DFT results

A C atom (in C3H8O2Ti; bonded to H, O and 2 C) of the adsorbed product of the step (O)2Ti(OiPr)2* + H2O → (O)2Ti(OH)(OiPr)* + iPrOH (earlier: Ti(OiPr)4 binds at O-H and loses OiPr as iPrOH, then the grafted group loses OiPr as iPrOH to another O-H) on hydroxylated (001) surface of anatase TiO<sub>2</sub> with 4.7 terminal OH groups per nm² (coverage 0.78 × 10¹⁴ cm⁻²) was studied in r2SCAN+rVV10 (remark: the real surface's full reconstruction is left out; the product may have lower forms), where its bond length C-H equals 1.10 Å, its bond length C-O equals 1.43 Å, its bond length C-C equals 1.52 Å and its height above the adsorbate-free surface's top heavy atom equals 2.9 Å.
Within DD-PBE0 on HSE06 geometries, a hydrogen interstitial next to a sodium-for-magnesium substitution (H<sub>i</sub>–Na<sub>Mg</sub>) in periclase (magnesia) (charge -1, spin 1/2, about C3v symmetry, nucleus: Mg with 6 O at 2.05 to 2.14 Å, 3.45 Å from the atom with the most spin, mean of 6 alike) (remark: this charge is never the stable one; the isotropic part lacks core polarization) is found to have an isotropic ²⁵Mg hyperfine coupling a of -0.24 MHz and an axial ²⁵Mg hyperfine coupling b (A∥ = a + 2b) of -0.12 MHz.
Within rev-vdW-DF2, the reaction Al(Me-amd)(C2H5)* → Al(Me-amd)* + C2H5* on Al-terminated Ni2Al3(10-11) (Me-amd: N,N'-dimethylacetamidinate) (remark: this method missed its lab check; the barrier may be far too high, as the top wasn't joined to the reactant; no saddle, as the path falls straight to the products) is found to have an energy of the proposed path's top above the adsorbed reactant of 1.40 eV.
the gas-phase ligand exchange Al(CH3CH(CH3)O)(CH3)2 + Ga(CH3)3 → Al(CH3)3 + Ga(CH3CH(CH3)O)(CH3)2 was studied in PBE0-D3(BJ)//ωB97X-D3(BJ) (remark: not checked against measurements), where its reaction enthalpy at 298 K equals 55.2 kJ/mol.